DFT results

formula & symmetry & system & measured & method & remark & result \\
\hline
AlPd$_{2}$V & Fm$\bar{3}$m, No. 225 & on the lattice of VNi2Al & - & BLYP & - & magnetization M 0.39 μB/atom \\
10H-SiC & P3m1 & at 8 GPa & SiC (6H, P63mc) at ambient pressure: band gap = 3.02 eV & HSEsol & - & computed energy band gap 2.85 eV \\
PbHfGe$_{2}$O$_{8}$ & C2/m, No. 12 & - & - & SOGGA11-X & - & computed energy band gap 4.78 eV \\
GaIn$_{2}$N$_{3}$ & P$\bar{3}$m1, No. 164 & on the lattice of Sc2GaN3 & - & PBEsol0 & - & computed energy band gap 2.35 eV \\
Al4CO4 & Cmc21 & -2% uniaxial strain along [010] & - & DD-RSH-CAM & - & computed energy band gap 6.64 eV \\
Zr4FePd & P4/mmm & - & - & r2SCAN+rVV10 & - & formation energy -0.24 eV per atom \\
CuRuZrSc & P4mm, No. 99 & - & - & HSE12 & doubtful & mean magnitude of the group velocity on the Fermi surface 5.624 10⁵ m/s \\
ScRh2NiB & P4/mmm & - & - & rev-vdW-DF2 & without LO-TO splitting & highest Γ-point phonon frequency 623 1/cm \\